crystal; space group; system; theory; remark; result
adsorbed layer of C atoms on Mo(111); -; supercell area of 1.2 nm²; rev-vdW-DF2; the surface itself rearranges; "surface work function at 5.8 adsorbates/nm² 4.44 eV; average net Bader charge on each adsorbate at 5.8 nm^-2 -1.27 e; surface work function at 7.5 adsorbates/nm² 4.58 eV; average net Bader charge on each adsorbate at 7.5 nm^-2 -1.24 e; surface work function at 8.3 adsorbates/nm² 4.49 eV; average net Bader charge on each adsorbate at 8.3 nm^-2 -1.25 e"
CoAl; Pm-3m; free-standing 1.06 nm diameter [111] nanowire, 38 atoms per repeat, as Al19Co19; r2SCAN on rescaled PBEsol geometries; this method missed its lab check on elements' work functions; work function Φ 4.64 eV
ruthenium monoaluminide (RuAl); Pm-3m; free-standing 0.75 nm thick (100) film, 5 atomic planes, Al termination on each side, ordered Cl adsorption on the top surface at 5.6 atoms nm⁻²; PBEsol on rescaled r2SCAN geometries; this method missed its lab check on elements' work functions; work function Φ averaged over both faces 4.59 eV
NbAs; I41md; free-standing 1.77 nm thick (001) film, 12 atomic layers, unlike faces with the top one Nb-terminated, with 8.3 O atoms/nm² adsorbed in an ordered layer on the top face; PBEsol on rescaled r2SCAN geometries; this method missed its lab check on elements' work functions; work function Φ averaged over both faces 5.16 eV
tungsten silicide (WSi2); I4/mmm; free-standing 1.78 nm thick (101) film, 18 atomic planes, both surfaces ending in Si 0.99 Å above the adjacent W plane as cut; DFT (r2SCAN); this method missed its lab check on elements' work functions; work function Φ 5.13 eV
bare (0001) face of ruthenium; -; full inhibitor layer of 1,2-ethanedithiol (bound by ethanedithiol → C2H5S2* + ½ H2), A = 1.57 nm², θ = 3.2 molecules nm⁻²; r2SCAN+rVV10; -; work function Φ 2.40 eV
pseudomorphic Mo on a WS2 monolayer; -; 2 monolayers; r2SCAN+rVV10; -; "Φ 3.78 eV; minimum first-layer–substrate S distance 2.57 Å; first-layer Bader charge per atom 0.19 e; absolute Hirshfeld spin moment per atom of the top layer 0.00 Bohr magnetons; ε_d − E_F (top layer) 0.02 eV"
an adlayer of CH3O on Si-terminated MnP-type RhSi(011) (axes b < a < c); -; 1.58 nm² cell; rev-vdW-DF2; -; "surface work function at 0.6 adsorbates/nm² 4.78 eV; average net Bader charge on each adsorbate at 0.6 nm^-2 -0.80 e; surface work function at 2.5 adsorbates/nm² 4.64 eV; average net Bader charge on each adsorbate at 2.5 nm^-2 -0.80 e; surface work function at 5.1 adsorbates/nm² 4.49 eV; average net Bader charge on each adsorbate at 5.1 nm^-2 -0.79 e"
nickel disilicide (NiSi2); Fm-3m; free-standing 1.14 nm thick (110) film, 6 ML thick; RPBE on rescaled r2SCAN geometries; this method missed its lab check on elements' work functions; work function Φ 4.49 eV
N(CH3)2* on Al/Ni-terminated NiAl(110); -; supercell area of 0.94 nm²; rev-vdW-DF2; "a forced packing, past saturation; may be far too high, as forms that rebuild the surface were set aside"; "surface work function at 8.5 adsorbates/nm² 3.29 eV; average net Bader charge on each adsorbate at 8.5 nm^-2 -0.76 e"
epitaxial Re strained to the in-plane lattice of Au(111); -; 2 monolayers; r2SCAN+rVV10; -; "Φ 4.85 eV; minimum first-layer–substrate Au distance 2.82 Å; first-layer Bader charge per atom 0.27 e; absolute Hirshfeld spin moment per atom of the top layer 0.00 Bohr magnetons; ε_d − E_F (top layer) -0.36 eV"
TiN(111), with a full layer of O in the places of the next N, after adsorbing 19.4 Cl per nm²; -; 0.93 nm² supercell; r2SCAN+rVV10; a rebuilt layer, which a real surface needn't reach; "work function Φ 6.45 eV; work function shift with respect to the unmodified surface 0.81 eV"
bare (110) face of tungsten; -; inhibitor layer of butylsilane (bound by SiH3(nBu) → SiC4H11* + ½ H2), A = 1.48 nm², θ = 0.7 molecules nm⁻²; r2SCAN+rVV10; -; work function Φ 4.36 eV
initially bare Al(100), after adsorbing 9.4 Cl per nm²; -; 1.27 nm² cell; rev-vdW-DF2//r2SCAN+rVV10; "a rebuilt layer, which a real surface needn't reach; r2SCAN+rVV10 missed its lab check on level shifts"; "work function Φ 5.64 eV; work function shift with respect to the unmodified surface 1.20 eV"
bare (111) face of platinum; -; inhibitor layer of bis(dimethylamino)dimethylsilane (bound by SiMe2(NMe2)2 → SiC6H17N2* + ½ H2), A = 1.67 nm², θ = 0.6 molecules nm⁻²; r2SCAN+rVV10; -; work function Φ 4.22 eV
NH3* on Al/Ir-terminated IrAl(110); -; supercell area of 1.02 nm²; rev-vdW-DF2; at best metastable in rev-vdW-DF2; "surface work function at 7.8 adsorbates/nm² 2.33 eV; average net Bader charge on each adsorbate at 7.8 nm^-2 -0.16 e"
adlayer of TaCp on Al-terminated Al3Ta(110); -; supercell area of 1.86 nm²; rev-vdW-DF2; "at best metastable in rev-vdW-DF2; a forced packing, past saturation"; "surface work function at 4.8 adsorbates/nm² 3.11 eV; average net Bader charge on each adsorbate at 4.8 nm^-2 -0.27 e"
Si adatom layer on Si-terminated NbSi2(10-12); -; supercell area of 1.53 nm²; rev-vdW-DF2; the surface itself rearranges; "surface work function at 2.0 adsorbates/nm² 4.86 eV; average net Bader charge on each adsorbate at 2.0 nm^-2 -0.12 e; surface work function at 3.9 adsorbates/nm² 4.78 eV; average net Bader charge on each adsorbate at 3.9 nm^-2 -0.21 e; surface work function at 5.9 adsorbates/nm² 4.74 eV; average net Bader charge on each adsorbate at 5.9 nm^-2 -0.08 e"
moly disilicide (MoSi2); I4/mmm; free-standing 1.13 nm thick (110) film, 5 atomic planes, ordered array of 5.6 F adatoms per nm² on the upper surface; DFT (r2SCAN); this method missed its lab check on elements' work functions; work function Φ averaged over both faces 4.82 eV
epitaxial Zn strained to the in-plane lattice of Cu(100); -; 2 monolayers; r2SCAN+rVV10; -; "Φ 4.52 eV; minimum first-layer–substrate Cu distance 2.58 Å; first-layer Bader charge per atom 0.06 e; absolute Hirshfeld spin moment per atom of the top layer 0.00 Bohr magnetons"
pseudomorphic Ti on Hf(0001); -; 1 monolayer; r2SCAN+rVV10; the slab's magnetism may be an artefact; "Φ 3.90 eV; minimum first-layer–substrate Hf distance 2.90 Å; absolute Hirshfeld spin moment per atom of the top layer 1.30 Bohr magnetons; ε_d − E_F (top layer) 1.04 eV"
gold (Au); Fm-3m; free-standing 1.07 nm diameter [100] nanowire, 21-atom repeat unit; RPBE on rescaled r2SCAN geometries; this method missed its lab check on elements' work functions; work function Φ 4.83 eV
epitaxial Rh strained to the in-plane lattice of Nb(100); -; film thickness 1 ML; r2SCAN+rVV10; -; "Φ 4.29 eV; minimum first-layer–substrate Nb distance 2.62 Å; first-layer Bader charge per atom -0.95 e; absolute Hirshfeld spin moment per atom of the top layer 0.00 Bohr magnetons; ε_d − E_F (top layer) -1.94 eV"
acetylacetonate (acac) adlayer on Rh(211); -; 1.07 nm² cell, acac: acetylacetonate; rev-vdW-DF2; -; "surface work function at 0.9 adsorbates/nm² 4.74 eV; average net Bader charge on each adsorbate at 0.9 nm^-2 -0.56 e; surface work function at 1.9 adsorbates/nm² 4.68 eV; average net Bader charge on each adsorbate at 1.9 nm^-2 -0.56 e; surface work function at 2.8 adsorbates/nm² 3.62 eV; average net Bader charge on each adsorbate at 2.8 nm^-2 -0.57 e"